Simulation summary

Compound; Symmetry; Case; Theory; Result
Ca2AsH; Cmcm; Ca-site Bi (12-fold site), substitution level 1/16; PBEsol; substitutional energy 2.6 eV
BaAuSbTe3; P21/m; -; HSE06; "theoretical largest spacing between adjacent energy levels near the Fermi level 0.736 eV; theoretical HOMO-LUMO gap 0.736 eV"
Ti3CoZn2; P4/mmm; Ni substituting for Co, 1 in 4; PBEsol; "DOS near EF (about ±0.4 eV) 0.961 states/eV per atom; total spin moment ms of the cell 0.003 μB"
BiSb3Se4Te2; -; Te-site Br (next to 1 Bi and 5 Sb) in a sheet, substitution level 1/4; HSE06; "theoretical largest spacing between adjacent energy levels near the Fermi level 0.803 eV; theoretical HOMO-LUMO gap 0.000 eV"
γ′-TaCo3; -; Ta-site Al, substitution level 1/8; HSE06; DOS near EF (about ±0.4 eV) 0.279 states/eV per atom
Mg6In2N; P4/mmm; In-site Al, substitution level 1/8; OFR2; DOS near EF (about ±0.4 eV) 0.322 states/eV per atom
MgAs2; I4_122; Mg-site Li, substitution level 1/16; r2SCAN; "unit-cell edge length a 7.943 angstrom; cell length c 4.601 angstrom; mean dopant-site bond length (CN = 4) 2.658 angstrom; relative change in volume per atom -0.066 %"
La6ZnGa5; Immm; -; HSEsol; DOS near EF (about ±0.4 eV) 0.538 states/eV per atom